Crystal  Space group  Functional  Calculated least direct gap [eV]
Na2BeF4  Fddd  HSE06  9.14
tetragonal CsPb2Cl5  I4/mcm  r²SCAN+rVV10  4.39